| crystal | space group | system | theory | result |
|---|---|---|---|---|
| AlBN2 | P3m1 | (11-20) surface, 5.7 Å film | PBEsol | ionisation energy 5.1 eV |
| NiCuAl | P3m1 | point defect N_i⁰, relative to the pure elements, supercell of 27 atoms | MACE-MPA-0 (machine-learned potential) | formation energy E_f 0.6 eV |